{"compound": "rhombohedral NiGeF₆", "space_group": "R3̄", "method": "r2SCAN+U", "distance to the convex hull [meV atom⁻¹]": 0.0, "density [g/cm3]": 4.43}